At the ωB97X-D3(BJ) level, gaseous RhF2⁻ (triplet, anion of: rhodium difluoride) shows a harmonic vibrational wavenumber (mode 1 of 4, in increasing order) of 133 1/cm, a harmonic vibrational wavenumber (mode 2 of 4, in increasing order) of 135 1/cm, a harmonic vibrational wavenumber (mode 3 of 4, in increasing order) of 430 1/cm and a harmonic vibrational wavenumber (mode 4 of 4, in increasing order) of 543 1/cm.
At the HISS level, oxygen vacancy in amorphous In–Ga–Zn–O (In:Ga:Zn = 4:1:1) (mean over sites) (remark: a learned potential made the glass; not checked against measurements) shows a lowest single-hop vacancy migration barrier, charge +2 of 0.64 eV.